MACE-MPA-0 (machine-learned potential) gives Sn3Ge3S2Se2Te2 (space group #8) a compression modulus of 27 GPa.

PBEsol predicts that Nb5Mo3 intermetallic (space group #65) has a compression modulus of 218 GPa.

PBEsol predicts that the tantalum gallium carbide Ta2GaC (space group #160) has a compression modulus of 213 GPa.

PBEsol predicts that RbScSbH (space group #156) has a compression modulus of 20 GPa.

PET-OMAD-S (machine-learned potential) gives the lanthanum indium sulfide LaInS2 (space group #38) a compression modulus of 56 GPa.

PBEsol gives Mo2Ru4AgAl intermetallic (space group #166) a compression modulus of 266 GPa.

PET-MAD-S 1.6 (machine-learned potential) predicts that ZnGaSbTe (space group R3m) has a compression modulus of 46 GPa.

PET-MAD-S 1.6 (machine-learned potential) predicts that Zr2TiAu intermetallic (space group #131) has a compression modulus of 114 GPa.

PBEsol predicts that LiScIrAs (space group F-43m) has a compression modulus of 132 GPa.

PBEsol predicts that the zirconium gallium carbide Zr2GaC (space group #160) has a compression modulus of 134 GPa.

PBEsol gives the strontium silver silicide SrAg3Si2 (space group #191) a compression modulus of 81 GPa.

PBEsol gives the strontium nickel silicide SrNi2Si (space group #59) a compression modulus of 77 GPa.

PET-OMat-S (machine-learned potential) gives the tungsten vanadium nitride WV3N4 (space group #35) a compression modulus of 353 GPa.

PBEsol+SOC gives NaICl6 (space group #148) a compression modulus of 11 GPa.

PET-OMAD-S (machine-learned potential) predicts that Ir2CuAl4 intermetallic (space group #166) has a compression modulus of 157 GPa.

HSE06 predicts that HfRhCuAl intermetallic (space group #216) has a compression modulus of 167 GPa.

PET-OMAD-S (machine-learned potential) predicts that NbSi4C5 (space group #119) has a compression modulus of 206 GPa.

PET-OMat-S (machine-learned potential) gives Ba4Mg3ZnAl2 intermetallic (space group #8) a compression modulus of 20 GPa.

PBEsol gives Ca6MgCd3Al2 intermetallic (space group #107) a compression modulus of 36 GPa.

HSE06 predicts that PbSiGe2 (space group #25) has a compression modulus of 59 GPa.

r2SCAN gives the strontium aluminum telluride SrAl2Te4 (space group #97) a compression modulus of 27 GPa.

PBEsol predicts that the magnesium gold aluminum telluride Mg2AuAlTe4 (space group #121) has a compression modulus of 45 GPa.

PBEsol predicts that La2PdGa intermetallic (space group #38) has a compression modulus of 62 GPa.

PET-OMat-S+D3(BJ) (machine-learned potential) gives ZnIn2SnO6 (space group R-3) a compression modulus of 133 GPa.

PET-OMat-S (machine-learned potential) predicts that KNaIn2Si2 (space group P4mm) has a compression modulus of 26 GPa.

PBEsol predicts that TiSiC2 (space group R3m) has a compression modulus of 189 GPa.

PBEsol predicts that the indium gallium aluminum arsenide In2GaAlAs4 (space group #115) has a compression modulus of 63 GPa.

HSE06 gives ZnYPd2 intermetallic (space group #123) a compression modulus of 107 GPa.

HSE06 predicts that ordered Hf0.5Zr0.5Li (space group #99) has a compression modulus of 36 GPa.

MACE-MPA-0 (machine-learned potential) predicts that the strontium cadmium selenide Sr2CdSe3 (space group #71) has a compression modulus of 46 GPa.

PET-OMat-S (machine-learned potential) gives Zr4InSnN2 (space group P-6m2) a compression modulus of 128 GPa.

PET-OMAD-S (machine-learned potential) gives Ca4NPTe (space group #63) a compression modulus of 54 GPa.